Within r2SCAN, Ir_{Hf} in baddeleyite-type HfO2 (net spin moment: 1 μB for charge -2, 0 μB for charge -3) (remark: one charge is never the lowest (negative U); such barriers missed their lab check, and real ones can be far lower) is found to have a classical capture barrier from the configuration-coordinate curves (electron capture at charge -2) of 0.05 eV and a Marcus capture barrier (electron capture at charge -2) of 0.06 eV.